Crystal	Case	Theory	Remark	Bader atomic charge q(O) in the electronic ground state [e]	Atoms-in-molecules (AIM) charge on O with the core vacancy present and its charge counted [e]
amorphous SiO2 with 4.1 OH per nm²	surface O atom (bonded to Si, and to S of the adsorbate; 2.3 Å below the adsorbate-free surface's top heavy atom) beside adsorbed atomic S, coverage 0.69 per nm²	r2SCAN on r2SCAN+rVV10 geometries	one small patch, and a learned potential made the glass; the surface is metastable, as it has a lower form; a bond of the surface opens	-1.35	-0.80